Calculated properties

[HSE06] GaGe2Si4As (space group Pmm2): calculated direct band gap = 1.03 eV
[PBEsol] cubic Sr8Ni7H24 (space group Pm-3m): volumetric mass density = 4.88 g/cm3, decomposition energy (negative if stable) = -5 meV/atom, D(EF) = 0.15 per eV per atom
[r²SCAN+rVV10] cristobalite-like boron phosphate: elastic shear modulus = 67 GPa, elastic modulus (E) = 150 GPa
[r²SCAN+U] monoclinic NbV3O10 (space group Pc): K0 = 122 GPa